Computed values

La3Ni4Zn7 (space group C2/m)
functional: r2SCAN
mean Bader basin volume V_Bader of La: 21.3 Å^3
mean Bader basin volume V_Bader of Ni: 16.9 Å^3
mean Bader basin volume V_Bader of Zn: 16.2 Å^3

orthorhombic La2BaTe4 (space group Cmcm)
functional: r2SCAN+rVV10
ΔHf: -1.91 eV atom⁻¹

tetragonal LuOAt (space group P4/nmm)
functional: r2SCAN+rVV10
atomic volume: 23.7 Å3/atom

orthorhombic AlZn2CuLa (space group Imm2)
functional: r2SCAN
atomic volume: 19.1 Å3/atom